RPBE run on regular zinc-oxygen bond near the interface of amorphous Al2O3 on amorphous InGaZn4O7, 0.1 Å into the amorphous InGaZn4O7 from interface 2, total charge 0, reaction: Zn-O + H2O → Zn-OH + H-O (remark: one path at one site in one model; the bonds that change differ from those named; an end point may not be fully relaxed; more than one step, with one saddle converged; not checked against measurements) finished: E_TS − E(site⁰) − E(H2O, gas) = 2.72 eV
optB88-vdW//rev-vdW-DF2 run on N(CH3)2(ads) on RuSi(110) (CsCl structure type), mixed Ru–Si termination, 0.97 nm² surface supercell (remark: not checked against measurements) finished: adlayer energy of formation normalized per adsorbate, 1.0 adsorbates per nm², reference gases CH4, NH3 and H2 = 1.39 eV, adlayer energy of formation normalized per adsorbate, 2.1 adsorbates per nm², reference gases CH4, NH3 and H2 = 1.34 eV, adlayer energy of formation normalized per adsorbate, 3.1 adsorbates per nm², reference gases CH4, NH3 and H2 = 1.44 eV, adlayer energy of formation normalized per adsorbate, 4.1 adsorbates per nm², reference gases CH4, NH3 and H2 = 1.42 eV, adlayer energy of formation normalized per adsorbate, 5.1 adsorbates per nm², reference gases CH4, NH3 and H2 = 1.56 eV
transition-state theory on HSE06-D3(BJ)//r²SCAN+rVV10 run on amorphous Al2O3 with 7.2 OH per nm², reaction O-H* + Mo(MeCp)(CO)2(NO) → O-Mo(CO)2(NO)* + MeCpH (Mo(MeCp)(CO)2(NO) = dicarbonyl(methylcyclopentadienyl)(nitrosyl)molybdenum) at a full inhibitor layer of acetic acid (bound by AcOH + OH* → C2H3O2* + H2O; 5.4 per nm²), less one molecule per cell,, 1.11 nm² cell, gas at 10 Pa (remark: not checked against measurements; a higher saddle may lie on the way; an unconfirmed saddle; one patch of a glass that a learned potential made; the reference layer relaxed to a lower form; the slab has a lower form; with estimated vibrations) finished: log10 of the site-normalized net reaction rate in s⁻¹ at 150 °C, with competing channels neglected = -27.5, log10 of the site-normalized net reaction rate in s⁻¹ at 250 °C, with competing channels neglected = -22.7, log10 of the site-normalized net reaction rate in s⁻¹ at 350 °C, with competing channels neglected = -19.4
RPBE//r²SCAN+rVV10 run on amorphous HfO2 film surface carrying 6.7 fluorine atoms per nm², ligand transfer F* + SiHCl(CH3)2 → Cl* + SiHF(CH3)2, which hands Cl to a top Hf atom (originally bonded to 5 F and 1 O), surface unit cell of 1.19 nm² (remark: r2SCAN+rVV10 missed its lab check on barriers; a higher saddle may lie on the way; one patch of a glass that a learned potential made; the barrier may be largely the molecule's release from another site; the surface is metastable, as it has a lower form) finished: reaction barrier with respect to the adsorbed reactant = 0.72 eV, TS energy relative to separated reactants = 0.87 eV, reverse reaction barrier with the products still adsorbed = 0.59 eV, overall barrier height with desorption, max(E_j − E_i) for state j after state i = 0.87 eV